- Ag₃Cu₄(010) (No. 8), film thickness 5.5 Å: HSE06 work function 4.2 eV
- BaScSi(100) (No. 129), film thickness 4.8 Å: HSE06 (remark: doubtful) work function 2.6 eV
- Ir3Ga2Al (P4/mmm), Si substituting for Ga, 1 in 8: AM05 (remark: doubtful: the average over energy may be far from the value at the Fermi level itself, and can even change the other way) density of states within about 0.4 eV of the Fermi level 0.281 states/eV per atom
- MgPbBr₄ (No. 10), freestanding sheet, number of layers: 1: rVV10 electron affinity 3.9 eV
- Sr2SbBr (I41/amd), (001) surface, 10.0 Å film: r2SCAN calculated smallest direct gap 1.438 eV
- Ta₂Mo₂C₃(001) (No. 12), film thickness 10.4 Å: PBEsol surface energy 2.5 J/m²
- Mg₂InRu₃Co₆C₃ (No. 12): PET-OMat-S (machine-learned potential) volume 12 Å³ per atom
- Hf₂CrN₃(001) (No. 71), film thickness 13.8 Å: PET-OMat-S (machine-learned potential) surface energy 2.2 J/m²
- TaNbP2 (Pc), (010) surface, 14.1 Å film: r2SCAN surface energy 2.4 J/m²
- Nb₂GaC MAX phase: HISS density of states within about 0.4 eV of the Fermi level 0.301 states/eV per atom
- In₆P₂As₃Sb (No. 25), Va_In× center (site 4 of 4), 24 atoms/cell: r2SCAN mean outward shift of the defect site's first shell of neighbours -0.377 Å, largest shift of a host atom 0.442 Å
- Sr2MgIn7 (P-4m2), neutral Sr interstitial, 40-atom cell, from the pure elements: vdW-DF-cx (remark: doubtful: it includes the strain energy of another functional's geometry) defect formation energy 1.2 eV
- Pt₅Ni₃ (No. 123): r2SCAN density of states within about 0.4 eV of the Fermi level 0.938 states/eV per atom, spin polarisation near the Fermi level -51.93 %, largest spin moment on one atom 1.060 μB
- Zr₂Nb₂CN (No. 99), Hf_Zr center (next to 1 N), 25% Hf doping: MS-B86bl density of states within about 0.4 eV of the Fermi level 0.632 states/eV per atom
- YbPdZn, (001)-oriented film, thickness of about 8 Å, with substitution of the outermost Yb by Ce: rev-vdW-DF2 (remark: doubtful) density of states within about 0.2 eV of the Fermi level 1.724 states/eV per atom
- wurtzite-stannite Ag₂HgSnSe₄, Sb_Ag center, site fraction 1/8: HSE06 calculated widest gap near the Fermi level 0.804 eV, calculated gap between filled and empty levels 0.804 eV
- ScAl2 (P6/mmm), (11-20) surface, 8.9 Å film: LDA work function 4.0 eV
- CdCN₂ (No. 166), Zr_Cd center, site fraction 1/8: HSE06 (remark: doubtful: it includes the strain energy of another functional's geometry) substitution energy -0.8 eV
- Ag₃Al₅ (No. 115), Zn_Ag center (next to 4 Ag and 8 Al), site fraction 1/12: r2SCAN substitution energy 0.1 eV
- TaMoNiAl (No. 216): r2SCAN (remark: doubtful: the average over energy may be far from the value at the Fermi level itself, and can even change the other way) density of states within about 0.4 eV of the Fermi level 0.566 states/eV per atom
- MgZr₃N (No. 63), Va_Zr× center (15-fold site), supercell size: 30 atoms, reference: pure elements: OFR2 (remark: doubtful: it includes the strain energy of another functional's geometry) defect formation energy 3.5 eV
- KNaPdSe₂ (No. 36), Fe_Pd center, site fraction 1/6: r2SCAN substitution energy 0.6 eV
- MgSeO₃(100) (No. 62), film thickness 5.9 Å: HSE06 electron affinity 2.6 eV
- Ti₂Ag₃Al₃ (No. 47): PBEsol calculated band gap 0.0 eV
- YIn₃Te₄ (No. 166), Va_In× center (site 1 of 2), 32 atoms/cell: r2SCAN mean outward shift of the defect site's first shell of neighbours 0.026 Å, largest shift of a host atom 0.447 Å
- UPAs(100) (No. 129), film thickness 5.7 Å: MACE-MPA-0 (machine-learned potential) surface energy 1.5 J/m²
- Hf₂ZrTaS₈ (No. 10), Nb_Hf center (site 1 of 2), site fraction 1/4: HISS density of states within about 0.4 eV of the Fermi level 0.298 states/eV per atom
- AuCu4Sn (F-43m): r2SCAN lattice constant a 6.973 Å
- Pt₃GaO₈ (No. 166), Ga_Pt× center, 24 atoms/cell: r2SCAN+D3(BJ) mean outward shift of the defect site's first shell of neighbours 0.003 Å, largest shift of a host atom 0.046 Å
- Rh2In3 (P-3m1), (0001) surface, 16.4 Å film: HSE06 (remark: doubtful: it includes the strain energy of another functional's geometry) surface energy 1.0 J/m²
- β-Co₂P₂O₇: r2SCAN+rVV10 largest spin moment on one atom 2.716 μB
- Cs₄RbCuSb₂ (No. 166), Cu_Sb× center, supercell size: 32 atoms, reference: pure elements: LDA (remark: doubtful: it includes the strain energy of another functional's geometry) defect formation energy 3.8 eV